gaseous Lu(OH)3, name: trihydroxolutetium / ωB97X-D3(BJ) / Hirshfeld charge on the Lu atom 0.95 e / Hirshfeld charge on each hydroxo ligand -0.32 e
Al-substituting Mo at the [001] symmetric tilt Σ5 (310) grain boundary in CsCl-type RuAl, Al-site substitution, d = 3.2 Å from the GB plane, GB area per solute 0.84 nm² / r2SCAN (remark: not checked against measurements) / segregation energy from a substitutional site in bulk RuAl (negative if bound) 0.42 eV
one Pd atom on free-standing pristine monolayer h-BN, at 6% biaxial tension, where it lands / r2SCAN+rVV10 (remark: this method missed its lab check) / distance from the sheet's mid-plane 2.00 Å
methylated amorphous SiO2 with 2.8 × 10¹⁴ Si-CH3/cm² and 1.4 × 10¹⁴ OH/cm² (SiOCH model), reaction Co(CO)3(NO) → Co(CO)2(NO)* + CO, lateral cell area 1.45 nm², under 10 Pa of gas / transition-state theory on ωB97M-V//r2SCAN+rVV10 (remark: not checked against measurements; its electronic state is in doubt; one patch of a glass that a learned potential made; the slab may have a lower form) / Arrhenius activation energy of desorption of the gaseous product (250 °C) 0.26 eV / log10 of the rate constant of desorption of the gaseous product in s⁻¹ (250 °C) 12.2
a free-standing (101) film of 4 cation layers cut from polar orthorhombic (Pca21) HfO2, polar axis c, bare / one-shot HSE06 on r2SCAN+rVV10 orbitals and geometries (remark: not checked against measurements; the k-mesh can miss a band edge) / ionisation energy (polarization's positive face) 6.01 eV / ionisation energy (polarization's negative face) 7.15 eV / electron affinity (polarization's positive face) 1.66 eV / electron affinity (polarization's negative face) 2.79 eV / calculated band gap (counting any surface states) 4.36 eV
amorphous indium gallium zinc oxide with an atomic ratio of In:Ga:Zn = 1:1:2, Zn atom (neighbours O at 1.80, 1.87 and 2.01 Å; nearest metal In at 2.81 Å; 2.45 Å from the defect) at an O vacancy (charge +2; the missing O was bonded to 3 In and 1 Zn; nearest metals In at 2.1 Å, In at 2.2 Å, Zn at 2.4 Å, In at 2.8 Å and Zn at 3.5 Å) / r2SCAN ΔSCF (remark: not checked against measurements; a learned potential made the glass; includes a lasting rearrangement of the glass; without the cell's charged background, about 0.2 eV higher per unit of positive charge) / core-level Zn 2p binding-energy shift (relative to its element's mean in the defect-free film) 0.64 eV
Mo(110) surface with a 1/2 ML (2×1) oxygen overlayer in threefold sites, surface Mo atom (bonded to O, H and 10 Mo; 1.1 Å below the adsorbate-free surface's top heavy atom) beside intact adsorbed B2H6, areal coverage of 0.89 per square nanometer / PBEsol ΔSCF on r2SCAN+rVV10 geometries (remark: its lab check passed, but had no case like this; at best metastable, as a reacted form is lower) / core-level Mo 3d5/2 binding energy (from the Fermi level, calibrated to one measured line) 228.01 eV / core-level Mo 3d5/2 binding-energy shift (relative to the substrate's own line) 0.11 eV
amorphous indium gallium zinc oxide with an atomic ratio of In:Ga:Zn = 3:1:2, Zn atom (bonded to 4 O; 3.94 Å from the defect) at interstitial H (charge -1; as a hydroxyl; nearest metals Ga at 2.3 Å, In at 2.7 Å, In at 2.7 Å, Zn at 3.1 Å and In at 3.2 Å) / r2SCAN (remark: such values missed their lab check; a learned potential made the glass; metals trap two of the electrons, and in HSE06 such forms are almost never as stable as charge +1; includes a lasting rearrangement of the glass; the sign means little, as η is near 1) / quadrupole coupling C_Q of ⁶⁷Zn 20.4 MHz / field-gradient asymmetry η 0.91
4H-SiC (space group P6_3mc), Ru dopant on a Si site (Ru_Si), 4H polytype, hexagonal Si site, neutral charge state, defect concentration 1 × 10²⁰ cm⁻³, orientationally averaged / r2SCAN + T-matrix and Boltzmann transport (remark: this method missed its lab check) / lattice thermal conductivity at 300 K (with only the defect's mass change) 184 W/(m K) / lattice thermal conductivity at 300 K (with only the defect's force-constant change) 298 W/(m K)
the reaction CH2CHCC* → CHCHCC* + H* on Al-terminated Al3Ta(110) / rev-vdW-DF2 (remark: this method missed its lab check) / activation barrier from the adsorbed reactant 1.15 eV
solid C3H12BN (SMILES [BH3-][N+](C)(C)C), molecular crystal, space group R3m, 1 formula unit per primitive cell / rev-vdW-DF2 (remark: this method missed its lab check on differences between like compounds; melting and decomposition are ignored; this functional's sublimation energies depend on the pseudopotentials) / log10 of the vapor pressure in Pa (0 °C) 0.5 / log10 of the vapor pressure in Pa (25 °C) 1.6 / log10 of the vapor pressure in Pa (50 °C) 2.5 / log10 of the vapor pressure in Pa (100 °C) 4.0 / sublimation temperature at a vapor pressure of 1 Torr 313 K
oxygen interstitial (O_i) in a-In-Ga-Zn-O with In:Ga:Zn = 10:1:1, where, in charge state 0, a peroxide bond joins an O lying 2.10 Å from Zn and 2.28 Å from In to an O lying 2.18, 2.19 and 2.37 Å from three In atoms / DD-PBE0 (remark: a learned potential made the glass; not checked against measurements, and a related check on crystals missed; a single hole may be bound too weakly; one site in one model; includes a lasting rearrangement of the glass) / transition level below conduction band (0/-1) 0.33 eV / transition level below conduction band (-1/-2) 1.19 eV / transition level above valence band (0/-1) 2.47 eV / transition level above valence band (-1/-2) 1.61 eV
SiO2-on-silicon system with (110) substrate orientation, Si atom (bonded to 4 Si at 2.35 to 2.36 Å; 3.0 Å from the defect's centre; 6.5 Å into the Si from the interface) at interstitial H (charge +1; 7.6 Å into the Si from the interface) in a stack / HSE06 ΔSCF (remark: atoms' shifts narrowly missed their lab check; one small model of the interface; the frozen core made Si's shifts 12% too large in test molecules) / core-level Si 2p binding-energy shift (relative to the same atom without the defect) 0.41 eV
gas-phase reaction Ru(EtCp)2 + HF → Ru(EtCp)F + EtCpH / transition-state theory on ωB97M-V//PBE0-D3(BJ) (remark: not checked against measurements; the saddle lies below the separated products; the barrier from the reactants' complex may be much higher) / log10 of the rate per molecule in s⁻¹ under 100 Pa of the co-reactant (200 °C) -16.6 / log10 of the rate per molecule in s⁻¹ under 100 Pa of the co-reactant (300 °C) -12.5 / log10 of the rate per molecule in s⁻¹ under 100 Pa of the co-reactant (400 °C) -10.1
zinc-blende CdS (space group F-43m), Sb dopant on a Cd site (Sb_Cd) / DD-RSH-CAM / distance from the Sb atom to its nearest neighbour, S (charge +3) 2.36 Å / displacement of the Sb atom from the lattice site (charge +3) 0.01 Å / distance from the Sb atom to its nearest neighbour, S (charge +2) 2.48 Å / displacement of the Sb atom from the lattice site (charge +2) 0.05 Å / distance from the Sb atom to its nearest neighbour, S (charge +1) 2.54 Å / displacement of the Sb atom from the lattice site (charge +1) 0.20 Å
the reaction SiH2OC(CH3)(CHC(CH3)(O))* → SiHOC(CH3)(CHC(CH3)(O))* + H* on Ni/Si-terminated NiSi(111) / harmonic transition-state theory on optB88-vdW//rev-vdW-DF2 (remark: the same calculation in rev-vdW-DF2 missed its lab check on barriers; the barrier may be too low, as DFT didn't follow the whole path) / log10 of the forward rate constant in s⁻¹ (200 °C) 7.1 / log10 of the forward rate constant in s⁻¹ (300 °C) 8.1 / log10 of the forward rate constant in s⁻¹ (400 °C) 8.8 / log10 of the backward rate constant in s⁻¹ (300 °C, per site at unit coverages) 3.7
OSG network (SiCOH) of composition Si27C18O45H54 with 1.5 silicon atoms per CH3 group, reaction Si-O + HF → Si-F + H-O of one molecule with one Si-O bond, mean from a sample of 3 typical bonds / r2SCAN+rVV10 (remark: this method missed its lab check on reaction energies; the glass is a bond-switching model) / reaction energy (from the free gas and the empty glass, negative if favourable) -0.39 eV
low-density amorphous structure of InGaZnO4 at 5.24 grams per cubic centimetre, O atom (bonded to 2 In and 2 Zn; 3.40 Å from the defect) at an O vacancy holding one H (charge +1; as H on metal; the missing O was bonded to 1 Ga and 2 Zn; nearest metals Ga at 1.9 Å, Zn at 2.1 Å, Zn at 2.2 Å, Zn at 3.0 Å and Ga at 3.0 Å) / LAK on r2SCAN geometries (remark: such values missed their lab check; a learned potential made the glass; includes a lasting rearrangement of the glass) / quadrupole coupling C_Q of ¹⁷O -1.35 MHz
aqueous cleavage of the Si-O bond of Si(CH3)3-OSiH3 (a cluster model of a low-k organosilicate) by water (helped by H2PO4⁻), direct mechanism with no adduct intermediate, 3 additional explicit waters, etchant concentration 1 mol/L / ωB97M-V/SMD//B3LYP-D4 (remark: this method missed its lab check) / Gibbs energy barrier at 25 °C (largest rise from the reactants or any minimum reached first) 128.6 kJ/mol / log10 of the Eyring rate per bond in s⁻¹ (25 °C, 1 mol/L of etchant) -9.7 / log10 of the second-order Eyring rate constant per bond in L mol⁻¹ s⁻¹ (25 °C, dilute limit) -9.7
TiN (space group Fm-3m), Mn diffusing by the vacancy mechanism, occupying the N lattice site, associated with a missing N atom / optB86b-vdW on r2SCAN geometries (remark: the same calculation in r2SCAN missed its lab check) / activation energy of diffusion at a fixed vacancy concentration 2.19 eV
AlN(0001), with NH2 on three in four of the top Al atoms and NH3 on the rest, after replacing 9.0 NH2 per nm² by F, reaction NH2(surface) + HF(g) → F(surface) + NH3(g), 1.00 nm² cell / HSE06//r2SCAN+rVV10 (remark: not checked against measurements; the polar slab has an unscreened field) / mean reaction energy (from zero up to this coverage) -1.43 eV / mean reaction energy (from 6.0 per nm² up to this coverage) -1.12 eV
TiAl3 (space group I4/mmm), C hopping between interstitial positions, highest-D direction, nearly independent of orientation / r2SCAN+rVV10 + harmonic transition-state theory on rescaled r2SCAN geometries and vibrations (remark: not checked against measurements) / log10 of the diffusivity in m²/s (100 °C) -35.4 / log10 of the diffusivity in m²/s (400 °C) -22.2 / log10 of the diffusivity in m²/s (800 °C) -15.9 / activation energy of diffusion (Arrhenius slope at 400 °C) 2.21 eV / log10 of the diffusion prefactor D0 in m²/s (400 °C) -5.6
substitutional Co impurity at a lattice site 4.6 Å beneath the (110) surface of Ta / RPBE on rescaled rev-vdW-DF2 geometries (remark: the same calculation in rev-vdW-DF2 missed its lab check on pure metals; a lower magnetic state may have been missed) / substitution energy (Co taken from ferromagnetic solid Co, Ta returned to solid Ta) -0.03 eV
gaseous CFCl2I⁺, doublet, cation of: dichlorofluoroiodomethane / ωB97X-D3(BJ) / Hirshfeld charge on the C atom 0.11 e / Hirshfeld charge on the F atom 0.00 e / least positive Hirshfeld charge on one Cl atom 0.13 e / most positive Hirshfeld charge on one Cl atom 0.17 e / Hirshfeld charge on the I atom 0.59 e / Hirshfeld spin population on the C atom 0.01
InP(110) (clean surface), reaction SiH4(g) → SiH3* + H* (dissociative adsorption; SiH3 goes to the P atom and H to the In atom) at two bonded surface atoms (bare In and bare P), 1.47 nm² supercell / rev-vdW-DF2//r2SCAN+rVV10 (remark: r2SCAN+rVV10 missed its lab check on barriers) / activation barrier (from the adsorbed state) 1.21 eV / transition-state energy (relative to the separated reactants) 0.88 eV / reverse barrier 1.52 eV / overall barrier (largest rise from any state to a later one) 1.21 eV
RhAl (space group Pm-3m), N hopping between interstitial positions / PBEsol on rescaled r2SCAN geometries (remark: not checked against measurements) / migration barrier for diffusion in three dimensions (without zero-point energy) 0.15 eV / migration barrier for diffusion in three dimensions (with zero-point energy from r2SCAN) 0.14 eV
bare (10-10) face of beta-Si3N4, surface Si atom (bonded to 3 N; 0.1 Å below the surface's top heavy atom; one of 3 alike) / r2SCAN ΔSCF on r2SCAN+rVV10 geometries (remark: its lab check passed, but had no case like this) / core-level Si 2p3/2 binding energy (from the vacuum level, calibrated to one measured line) 108.28 eV / core-level Si 2p3/2 binding-energy shift (relative to the substrate's own line) 0.89 eV / initial-state part of the Si 2p3/2 shift (relative to the substrate's own line) 0.82 eV / final-state (screening) part of the Si 2p3/2 shift (relative to the substrate's own line) 0.07 eV
amorphous indium gallium zinc oxide with an atomic ratio of In:Ga:Zn = 1:3:2, O atom (bonded to 2 Ga and 2 Zn at 1.89 to 2.04 Å), non-defective cell, melt-quench realization 7 / LAK on r2SCAN geometries (remark: such values missed their lab check; a learned potential made the glass) / quadrupole coupling C_Q of ¹⁷O 2.36 MHz
titanium-doped ZrO2 in the polar Pca2_1 phase, Ti on 6.25% of cation sites, (111) film, +1% biaxial strain, one Zr30Ti2O64 SQS / r2SCAN+rVV10 / density 5.884 g/cm³ / effective polar phonon frequency 287 cm-1
zincite (ZnO), N-N pair (N_O–N_O), energetically preferred configuration in each charge state / HSEsol (remark: not checked against measurements) / lowest principal value of the elastic dipole (positive if it expands the crystal) (charge +2, Fermi level at the valence band top) 10.3 eV / middle principal value of the elastic dipole (positive if it expands the crystal) (charge +2, Fermi level at the valence band top) 12.8 eV / highest principal value of the elastic dipole (positive if it expands the crystal) (charge +2, Fermi level at the valence band top) 14.0 eV
gaseous Sn(CH2tBu)Cl3, name: trichloro(neopentyl)tin / B2GP-PLYP-D3(BJ)//ωB97X-D3(BJ) (remark: not checked against measurements) / vertical ionization energy 10.39 eV / vertical electron affinity 0.31 eV / adiabatic electron affinity 1.69 eV / anion vertical detachment energy 3.19 eV
Al,Ta-codoped polar orthorhombic ZrO2 (Pca2₁) with 3.12% Al and 3.12% Ta on the cation sites, zero external stress, single Zr30AlTaO64 SQS cell, concerted ferroelectric switching by O migration across the cation layers via Pbcm / r2SCAN (remark: the same calculation in r2SCAN+rVV10 missed its lab check; real films switch at far lower fields) / intrinsic coercive field from the path's steepest slope (forward) 13.6 MV/cm / intrinsic coercive field from the path's steepest slope (backward) 13.7 MV/cm